Calculated properties

crystal  symmetry  case  theory  remark  result
ZrSiO4  I41/amd  F on O's site next to La on Zr's site, charge +1, spin 1/2, about C1 symmetry, nucleus: Si with 4 O at 1.60 to 1.65 Å, 1.65 Å from the atom with the most spin  r²SCAN on HSE06 geometries  the defect's images may have set the spin's place; the isotropic part lacks core polarization  ²⁹Si isotropic hf coupling (A_xx + A_yy + A_zz)/3 23.6 MHz; anisotropic ²⁹Si hyperfine constant b (A∥ = a + 2b) -0.70 MHz
CuAu-I ordered In0.5Ga0.5As  P-4m2, tetragonal  substitutional copper impurity at the gallium site, total spin moment of 1 μB in the -1 charge state and 0 μB in the -2 charge state  DD-r²SCAN + one-dimensional multiphonon theory with HSE06 coupling  from an extrapolated curve; other routes probably dominate; such values missed their lab check badly, and real capture can be far faster  direct multiphonon-emission cross section for valence-band hole capture at 300 K, q = -2 2.6e-22 cm²
(2×1)-reconstructed Ge(100) surface with each dimer atom capped by one H  -  C atom (in C2H6In; bonded to 3 H and In; one of 2 alike) of reacted InMe3 (split into C2H6In (on Ge) and CH3 (on Ge)), 0.78 nm⁻² coverage  HSE06 ΔSCF on r²SCAN+rVV10 geometries  its lab check passed, but had no case like this; other products may be lower  E_B(C 1s) (adsorbate-free surface E_vac = 0, calibrated to one experimental line) 288.45 eV
α-quartz SiO2(10-10) with 7.6 vicinal silanols per nm²  -  B atom (bonded to 3 Cl, and to O of the surface) of intact adsorbed BCl3, coverage 0.76 per nm²  HSE06 ΔSCF on r²SCAN+rVV10 geometries  not checked against measurements  B 1s XPS peak shift in binding energy, referenced to B with 3 bonded Cl neighbours in BCl3 vapour -1.06 eV
C at the Σ19 (116)[1-10] symmetric tilt grain boundary in bcc W  -  interstitial, 1.62 solute atoms per nm²  PBEsol with spin–orbit coupling + Landauer transport  the same calculation in r2SCAN missed its lab check on pure metals' clean boundaries; the functionals differ widely on the added resistance; may not be converged  excess specific resistance relative to the clean boundary -0.050 fΩ m²; specific resistance 1.37 fΩ m²; average probability of electron reflection 52.7 %; area-normalised Landauer conductance, G/A 0.3844 ×10¹⁵ S/m²
amorphous ternary oxide containing gallium and zinc in a mole ratio of 1 to 1  -  Zn atom (bonded to 4 O; 3.97 Å from the defect) at an O vacancy holding two H (charge +2; as one H on metal and a hydroxyl; the missing O was bonded to 2 Ga and 1 Zn; nearest metals Zn at 1.7 Å, Ga at 1.8 Å, Ga at 3.0 Å, Ga at 3.1 Å and Ga at 3.6 Å)  LAK on r²SCAN geometries  such values missed their lab check; a learned potential made the glass; includes a lasting rearrangement of the glass  C_Q (e²qQ/h) of ⁶⁷Zn 15.7 MHz
amorphous ternary oxide containing gallium and zinc in a mole ratio of 2 to 1  -  Zn atom (bonded to 3 O; 3.69 Å from the defect) at interstitial H (charge -1; as a hydroxyl; nearest metals Ga at 2.4 Å, Ga at 2.6 Å, Ga at 2.8 Å, Ga at 2.9 Å and Ga at 3.1 Å)  LAK on r²SCAN geometries  such values missed their lab check; a learned potential made the glass; metals trap two of the electrons  C_Q (e²qQ/h) of ⁶⁷Zn 51.3 MHz
h-BN  P63/mmc, hexagonal  boron antisite on the nitrogen site neighboring a nitrogen antisite on the boron site, at the measured lattice, charge -1, spin 1/2, about C1 symmetry, nucleus: N with 3 B at 1.43 to 1.47 Å, 2.6 Å from the atom with the most spin  PBEsol on HSE06 geometries  this charge is never the stable one  isotropic part of the nitrogen-14 hyperfine tensor -3.27 MHz; nitrogen-14 anisotropic hyperfine parameter (A∥ − a)/2 -0.32 MHz; C_Q(¹⁴N) -0.84 MHz; net spin within the atom's Voronoi cell 0.003 electrons
beta-Ga2O3  C2/m  C on O's site next to Cl on O's site, charge 0, spin 1/2, on the O site with 3 Ga at a mean 1.91 Å and the O site with 4 Ga at a mean 2.01 Å, about Cs symmetry, nucleus: Ga with 4 O at 1.95 to 2.14 Å, 1 C at 1.97 Å and 1 Cl at 2.48 Å, 1.97 Å from the atom with the most spin, mean of 2 alike  DD-PBE0 on HSE06 geometries  this charge is never the stable one  e²qQ/h for ⁶⁹Ga -53.1 MHz; net spin within the atom's Voronoi cell 0.004 electrons
the reaction H2O* + O* → 2 OH* on Rh(111) precovered with 11.9 O per nm²  -  1.01 nm² cell  rev-vdW-DF2  not checked against measurements  reaction energy for separately adsorbed reactants and products 0.73 eV
cubic In2O3  -  substitutional molybdenum impurity at the indium site neighboring an oxygen self-interstitial, charge 0, spin 1/2, on the In site with 6 O at a mean 2.19 Å, about C1 symmetry, nucleus: In with 6 O at 2.12 to 2.22 Å, 3.32 Å from the atom with the most spin  r²SCAN on HSE06 geometries  -  net spin within the atom's Voronoi cell 0.005 electrons
AuAl2  Fm-3m  B trapped at a vacancy of Al, B next to 7 Al and 1 Au, one Au atom moved from its own site to a site of Al, including the vacancy's formation, B taken from B2H6 with release of H2, removed Al referred to the pure element  r²SCAN+rVV10 on rescaled r²SCAN geometries  not checked against measurements  solution energy without ZPE correction 2.48 eV; solution energy including r2SCAN zero-point energy 2.11 eV